{"compound": "model SiOCH: methylated a-SiO₂, 2.8 Si-CH₃ nm⁻², 1.4 OH nm⁻²", "system": "reaction [C2H3O2]* + RuCp2 → C5H5* + [C2H3O2]Ru(C5H5) (RuCp2 = bis(cyclopentadienyl)ruthenium) at a full inhibitor layer of acetic acid (bound by AcOH + OH* → C2H3O2* + H2O; 0.7 per nm²), cell footprint 1.45 nm²", "method": "optB88-vdW//r²SCAN+rVV10", "remark": "not checked against measurements; a higher saddle may lie on the way; from a constrained structure, not a true saddle; one patch of a glass that a learned potential made; the slab may have a lower form", "ETS − E(separated reactants) [eV]": 2.77, "barrier height measured from the adsorbed state [eV]": 3.50}
{"compound": "NH₂/NH-terminated amorphous Si₃N₄ (4.3 NH₂/nm², 4.3 NH/nm²)", "system": "reaction N-[C3H7Cl2Si]* + HfCl4 → N-HfCl3* + [C3H7Cl2Si]Cl at a full inhibitor layer of trichloro(propyl)silane (bound by Si(nPr)Cl3 + H* → SiC3H7Cl2* + HCl; 2.6 per nm²), cell footprint 1.16 nm²", "method": "rev-vdW-DF2//r²SCAN+rVV10", "remark": "not checked against measurements; a higher saddle may lie on the way; its edge-sharing tetrahedra may be unusually reactive; one patch of a glass that a learned potential made; the slab has a lower form", "ETS − E(separated reactants) [eV]": 2.46, "barrier height measured from the adsorbed state [eV]": 3.00}